First-principles data

r2SCAN+rVV10 on rev-vdW-DF2 geometries run on clean β-Mo₂N (001) surface, ordered monolayer of the amine C6H7N (R-NH2 → RNH2*, R = phenyl), surface density 3.69 molecules per nm², 2 in each cell (remark: not checked against measurements; r2SCAN+rVV10's magnetism here may be an artefact; the uncoated surface has a lower, rebuilt form; a ring has leant over, and binds through its carbons) finished: reaction energy per molecule relative to the uncoated surface and gas-phase molecules (negative = favorable) = -1.84 eV
HSE06+D3(BJ)//r2SCAN+rVV10 run on Mn2 cluster on H-terminated Si(111) (one H per top Si atom), energetically lowest form found, including reactive binding to the surface (remark: the same calculation in r2SCAN+rVV10 missed its lab check; it reacts with the surface, and a lower structure may well be missing; its magnetic state differs between methods) finished: binding energy per atom relative to free atoms (positive = bound) = 1.40 eV
transition-state theory on PBEsol run on isolated Mn atom adsorbed at the B-type ledge of Rh(111) (triangular microfacet geometry) (remark: the same calculation in r2SCAN+rVV10 missed its lab check on barriers; the prefactor is assumed, and may be tenfold off) finished: interlayer mass-transport rate per path, exchange mechanism, downward, at 25 °C = 2600 s⁻¹, interlayer mass-transport rate per path, exchange mechanism, downward, at 100 °C = 160000 s⁻¹, interlayer mass-transport rate per path, exchange mechanism, downward, at 250 °C = 1.8e+07 s⁻¹, interlayer mass-transport rate per path, exchange mechanism, downward, at 400 °C = 2.4e+08 s⁻¹
r²SCAN run on amorphous HfO2 with 6.7 OH per nm², then modified (added HF: 1.7 per nm²), recoil ejection of HfF(OH) from the surface, entire HfF(OH) fragment knocked perpendicularly away from the surface, initially held by 4 Hf–O bonds with its Hf atom 2.06 Å lower than the highest atom, lateral cell area 1.19 nm², 0 K (remark: a learned potential made the glass) finished: mean d_Hf-O to the surface prior to the kick = 2.10 angstrom, length of the group's internal Hf-O bond before the kick = 2.07 angstrom, length of the group's internal Hf-F bond before the kick = 1.95 angstrom, length of the group's internal O-H bond before the kick = 0.97 angstrom, net charge of the group from Bader analysis before the impulse = 1.26 e, q_Bader of the kicked Hf (before the kick) = 2.67 e
optB88-vdW//rev-vdW-DF2 run on atomic Cl adsorbed on Co/Si-terminated CoSi(100) precovered with 2.6 acac per nm², 1.56 nm² cell, acac: acetylacetonate (remark: the same calculation in rev-vdW-DF2 missed its lab check on clean surfaces) finished: E_ad (negative = bound) = -3.31 eV
rev-vdW-DF2 run on diamond(111), with one H on each top C atom, ordered monolayer of the alkene C12H7F17 (C-H* + R-CH=CH2 → C-CH2CH2R*, R = 1H,1H,2H,2H-perfluorodecyl), 3.04 molecules per nm², 1 per cell (remark: this kind of calculation missed its lab check) finished: height of the monolayer's topmost atom above that of the uncoated surface, excluding hydrogen atoms = 12.6 angstrom
HSE06-D3(BJ)//r2SCAN+rVV10 run on bare (010) surface of β-Ga₂O₃, reaction GaCl3* + CO(g) → GaCl3(CO)* at a top Ga atom (originally bonded to 3 O), 1.37 nm² slab cell (remark: not checked against measurements; a state may be metastable; the surface is metastable, as it has a lower form) finished: ligand-uptake reaction energy = 0.21 eV
r2SCAN-D4/SMD//B3LYP-D4 with no outer waters run on aqueous conversion of [Zr(C2O4)2(OH)(H2O)3]⁻ (dodecahedral, singlet, ligand bound by 4 carboxyl O) to [Zr(C2O4)2(OH)(H2O)]⁻ (octahedral, singlet, ligand bound by 4 carboxyl O), balanced by liquid water; ligand, in any protonation state: oxalate (remark: not checked against measurements) finished: standard Gibbs energy change at 25 °C = 6.8 kJ mol⁻¹
DD-RSH-CAM run on Al₂MgO₄ spinel [Fd3̄m], Pt_Mg defect finished: d_min(Pt–O), q = +4 = 1.84 angstrom, off-center displacement of Pt (charge state +4) = 0.71 angstrom, d_min(Pt–O), q = +3 = 1.85 angstrom, off-center displacement of Pt (charge state +3) = 0.57 angstrom, d_min(Pt–O), q = +1 = 2.01 angstrom, off-center displacement of Pt (charge state +1) = 0.00 angstrom
r²SCAN run on fluorinated α-Al2O3(0001), with 5.1 terminal F and 5.1 bridging F per nm², recoil ejection of AlF from the surface, kick along the outward normal to the group AlF as a whole with ligands that it shared with its neighbours, which has 5 Al-O and 2 F-Al bonds to the surface and whose Al lies 3.24 Å below the highest atom, 1.37 nm² cell at 0 K (remark: not checked against measurements) finished: energy cost of removing a neutral AlF group with both fragment and surface held rigid = 14.45 eV
PBEsol on HSE06 geometries run on α-quartz SiO₂ [P3₂21], Hf_Si–As_Si complex, defect charge 0, electron spin 1/2, point symmetry ~C1 (remark: this charge is never the stable one) finished: sum of As atomic spin populations = 0.40 electrons, sum of Hf atomic spin populations = 0.00 electrons, sum of O atomic spin populations = 0.57 electrons, sum of Si atomic spin populations = 0.02 electrons
HSE06 on r2SCAN geometries run on a-InGaO (In:Ga = 3:1), O atom (neighbours Ga at 1.89 Å (which has 4 O), Ga at 1.99 Å (5 O), In at 2.20 Å (6 O), In at 2.31 Å (7 O); 2.47 Å from the defect) at interstitial H (charge -1; as H on metal; nearest metals Ga at 1.7 Å, In at 2.0 Å, Ga at 2.6 Å, In at 3.6 Å and Ga at 3.7 Å) (remark: such values missed their lab check; a learned potential made the glass; usually not the lowest form at this charge) finished: oxygen-17 quadrupolar coupling C_Q = -1.96 MHz, electric field gradient asymmetry parameter = 0.73